Crystal; System; Method; Remark; ΔBE(Zn 2p) relative to the Zn mean in the defect-free film [eV]
a-InGaZnO₄ model prepared by cooling at 270 K/ps; "Zn atom (neighbours O at 1.93, 2.03 and 2.06 Å; H at 1.72 Å; nearest metal Ga at 2.78 Å; 1.72 Å from the defect) at an O vacancy holding one H (charge -1; as H on metal; the missing O was bonded to 2 In and 2 Zn; nearest metals Zn at 1.9 Å, In at 2.0 Å, In at 2.5 Å, Zn at 2.8 Å and In at 3.5 Å)"; LAK ΔSCF on r²SCAN geometries; "not checked against measurements; a learned potential made the glass; metals trap two of the electrons, and in HSE06 such forms are almost never as stable as charge +1; includes a lasting rearrangement of the glass; without the cell's charged background, about 0.2 eV higher per unit of positive charge"; 0.67